H-occupied O vacancy in amorphous In-Mg oxide with In:Mg = 5:1, mean over sites by HSE06 (relaxed in HSE06) (remark: a learned potential made the glass; not checked against measurements) => reaction energy per H of filling the vacancy from H2 gas (negative if favourable) (charge 0 when empty and +1 when filled, Fermi level at the conduction band minimum) -0.56 eV, reaction energy per H of filling the vacancy from H2 gas (negative if favourable) (charge +2 when empty and +1 when filled, Fermi level at the conduction band minimum) -0.01 eV